Calculated properties

a-SiO2 with an OH site density of 4.1 sites/nm², PCl3 adsorbed, 1.45 nm² cell by transition-state theory on optB88-vdW//r2SCAN+rVV10 (remark: not checked against measurements; one patch of a glass that a learned potential made; the slab has a lower form) -> activation energy for molecular desorption from the Arrhenius equation at 250 °C 0.71 eV, log10 k_des (k_des in s⁻¹) for desorption of the intact molecule at 150 °C 7.5, log10 k_des (k_des in s⁻¹) for desorption of the intact molecule at 250 °C 9.1, log10 k_des (k_des in s⁻¹) for desorption of the intact molecule at 350 °C 10.2, log10 k_des (k_des in s⁻¹) for desorption of the intact molecule at 450 °C 10.9